Q: What does r2SCAN+rVV10 give for a Ruddlesden-Popper Sr4Ti3O10 supercell (2 f.u.) containing 1 K on the Sr sublattice and 1 Ta on the Ti sublattice (most stable of the configurations tested, unstressed, C2 space group) (remark: not checked against measurements)?
A: The mean Ta–X distance (X = bonded atom) is 1.976 Å, the shortest bond distance involving tantalum is 1.939 Å, the ECN of Ta is 6, the greatest distance of any Ta atom from its ideal site is 0.03 Å and the greatest distance of any O atom from its ideal site is 0.34 Å.